Calculated properties

GGA-PBEsol predicts that perovskite BaTiO3 with 1 La for Ba and 1 Ga for Ti in 8 formula units (one quasi-random cell, stress-free, space group R3m, pseudocubic axes a ≤ b ≤ c) (remark: not checked against measurements; the cell is polar, so this may be a frozen ferroelectric's response; includes local shifts around the defects) has an ionic dipole moment per unit volume from formal charges of 16.5 μC cm⁻².

DFT-LDA gives perovskite BaTiO3 with 1 La for Ba and 1 Li for Ba in 8 formula units (lowest arrangement found, stress-free, space group P4mm, pseudocubic axes a ≤ b ≤ c) (remark: not checked against measurements; the cell is polar, so this may be a frozen ferroelectric's response; includes local shifts around the defects) an ionic dipole moment per unit volume from formal charges of 22.8 μC cm⁻².

DFT-LDA gives perovskite-type SrTiO3 in which sodium replaces 2 of the strontium atoms and tantalum replaces 2 of the titanium atoms in 8 formula units (unstressed Cm phase, single quasi-random configuration, pseudocubic frame with a ≤ b ≤ c) (remark: not checked against measurements; the cell is polar, so this may be a frozen ferroelectric's response; omits the quantum motion that keeps real SrTiO3 non-polar; includes local shifts around the defects) an ionic dipole moment per unit volume from formal charges of 12.1 μC cm⁻².

DFT-LDA gives perovskite-type SrZrO3 co-doped on the O sublattice with 1 N and 1 F per 8 formula units (lowest-energy configuration found, zero stress, space group P1, pseudocubic axes with a ≤ b ≤ c) (remark: not checked against measurements; the cell is polar, so this may be a frozen ferroelectric's response; includes local shifts around the defects) an ionic dipole moment per unit volume from formal charges of 1.7 μC cm⁻².

GGA-PBEsol gives perovskite-type BaTiO3 in which lanthanum replaces 2 of the barium atoms and gallium replaces 2 of the titanium atoms in 8 formula units (unstressed Cm phase, single quasi-random configuration, pseudocubic frame with a ≤ b ≤ c) (remark: not checked against measurements; the cell is polar, so this may be a frozen ferroelectric's response; includes local shifts around the defects) an ionic dipole moment per unit volume from formal charges of 13.0 μC cm⁻².

GGA-PBEsol predicts that the anatase polymorph of TiO2 with 1 Be and 1 W incorporated substitutionally at Ti sites for every 16 formula units (most stable configuration found, fully relaxed cell, P1 symmetry, ideal anatase axes with a ≤ b) (remark: not checked against measurements; the cell is polar, so this may be a frozen ferroelectric's response; includes local shifts around the defects) has an ionic dipole moment per unit volume from formal charges of 6.2 μC cm⁻².

GGA-PBEsol predicts that perovskite-type CaTiO3 in which lanthanum replaces 4 of the calcium atoms and scandium replaces 4 of the titanium atoms in 8 formula units (P1, one SQS, σ_ij = 0, pseudocubic frame with a ≤ b ≤ c) (remark: not checked against measurements; the perovskite cell's tilts and polarity may come from its cation order; the cell is polar, so this may be a frozen ferroelectric's response; includes local shifts around the defects) has an ionic dipole moment per unit volume from formal charges of 6.2 μC cm⁻².

r²SCAN+rVV10 predicts that C-substituted anatase TiO2 (1 C on Ti sites per 16 formula units) (stress-free, space group P1, the ideal anatase cell's axes a ≤ b) (remark: not checked against measurements; the cell is polar, so this may be a frozen ferroelectric's response; includes local shifts around the defects) has an ionic dipole moment per unit volume from formal charges of 16.6 μC cm⁻².